Computed values

Compound, Symmetry, System, Theory, Remark, Workfunction [eV], measured
Se, "Pm3̄m, #221", "(111) surface, 6.4 Å film", DFT-HSE06, doubtful, 5.2, "Se (gray, P3121): work function 5.9 eV (listed as electronic, not thermal, work function)"
full-Heusler TiRu₂Ge, -, "(110) surface, 4.3 Å film", r2SCAN+SOC, -, 4.4, -
Ti2Al3, I4/mmm, "(100) surface, 5.6 Å film", DFT-PBEsol, -, 3.7, -
La₆RhCo₂, "P3̄1m, #162", "(112̄0) surface, 10.4 Å film", DFT-HSE06, -, 2.6, -
LaIn₆, "P4/nbm, #125", "(100) surface, 9.8 Å film", DFT-PBEsol, -, 3.9, -
In₂Ga₂STe₃, "R3m, #160", "(112̄0) surface, 8.3 Å film", AM05, -, 4.3, -
SrRhBi, "P2₁/m, #11", "(010) surface, 4.5 Å film", DFT-r2SCAN, -, 3.2, -
Nb₃VN₄, "P3m1, #156", "(112̄0) surface, 7.8 Å film", DFT (LDA), -, 4.1, -